Computed values

surface obtained by adsorbing 10.0 HBr per nm² on bare a-HfO2, 1.20 nm² supercell by r2SCAN+rVV10 (remark: a rebuilt layer, which a real surface needn't reach; one patch of a glass that a learned potential made) => avg. Bader partial charge, added H on 1 O 0.63 e, average H-O distance for added H with 1 bonded O neighbors 0.995 Å
initially clean rutile TiO2(110) with 5.2 adsorbed HCl molecules per nm², 1.15 nm² supercell by r2SCAN+rVV10 (remark: a rebuilt layer, which a real surface needn't reach; sensitive to the slab's thickness) => avg. Bader partial charge, added Cl on 1 Ti -0.60 e, average Cl-Ti distance for added Cl with 1 bonded Ti neighbors 2.363 Å